Simulation summary

Formula, Symmetry, System, Functional, Remark, Result
tetragonal HgCdI4, "P-4m2, no. 115", "tellurium-for-iodine substitution (next to 2 Cd), 1 in 16", PBE+D3(BJ), -, substitution energy 1.93 eV
triclinic BiSbS3, "P-1, no. 2", "neutral interstitial lithium atom, 30-atom cell, from the pure elements", PBE+D3(BJ), -, defect formation enthalpy ΔH_f -1.21 eV
Al3GaP3As, P1, -, GFN1-xTB (tight binding), -, V/N 21.7 Å^3/atom
tetragonal NiRu5Ti4, "P4/mmm, no. 123", "iron-for-ruthenium substitution (next to 4 Ni, 6 Ru and 4 Ti), 5% Fe", GGA-PBEsol, -, lattice parameter along the a axis 3.050 Å; c-axis lattice parameter 14.72 Å; mean distance between the dopant and its 14 nearest neighbours 2.727 Å; relative change in volume per atom -0.325 %
TaNbCN, P3m1, "(11-20) surface, 4.5 Å film", r²SCAN, -, mean nearest-neighbour (NN) spacing 2.037 Å; slab thickness between the outermost nuclei 2.947 Å; shortest interatomic distance 1.993 Å
tetragonal AlGa2InP4, "P-4m2, no. 115", "neutral gallium-on-indium antisite, 32-atom cell, from the pure elements", GGA-PBE, doubtful: it includes the strain energy of another functional's geometry, defect formation enthalpy ΔH_f -0.57 eV
tetragonal Pb3S2Se, "I4/mmm, no. 139", "(110) facet, 6.1 Å film", GGA-PBEsol, doubtful: it includes the strain energy of another functional's geometry, surface formation energy 0.22 J m⁻²
gray As, -, "neutral interstitial hydrogen atom, 32-atom cell, from the pure elements", PET-OMAD-S (machine-learned potential), doubtful: it relaxed to a cell whose proportions differ from the given one's by over 8%, defect formation enthalpy ΔH_f 0.89 eV